{"formula": "orthorhombic K₅O₂I", "sg": "Cmcm", "xc": "r2SCAN+rVV10", "volume [Å³ per atom]": 29.7}
{"formula": "brannerite-type CuV2O6", "sg": "C2/m", "xc": "r²SCAN", "volume [Å³ per atom]": 11.0}
{"formula": "orthorhombic Mg₅HfRh₆", "sg": "Cmmm", "xc": "r²SCAN", "volume [Å³ per atom]": 15.1}
{"formula": "trigonal LiPdIO₆", "sg": "P-31c", "xc": "r²SCAN", "volume [Å³ per atom]": 11.6}
{"formula": "Sc2MgRh", "sg": "P4/mmm", "xc": "r²SCAN", "volume [Å³ per atom]": 20.0}
{"formula": "Li4BiCuO6", "sg": "C2", "xc": "r²SCAN", "volume [Å³ per atom]": 9.6}
{"formula": "orthorhombic W₂Rh₃Ir₃", "sg": "Amm2", "xc": "r²SCAN", "volume [Å³ per atom]": 14.2}
{"formula": "triclinic Na₂BiS₃", "sg": "P-1", "xc": "r²SCAN", "volume [Å³ per atom]": 24.2}
{"formula": "monoclinic C₄H₁₂O₃P₂", "sg": "C2/c", "xc": "r2SCAN+rVV10", "volume [Å³ per atom]": 9.0}
{"formula": "orthorhombic La₃Ag₉Au₂", "sg": "Immm", "xc": "r²SCAN", "volume [Å³ per atom]": 22.1}
{"formula": "Y6PdGe2", "sg": "P-62m", "xc": "r²SCAN", "volume [Å³ per atom]": 25.9}
{"formula": "hexagonal Sc₂HfZn₆", "sg": "P6/mmm", "xc": "r²SCAN", "volume [Å³ per atom]": 16.9}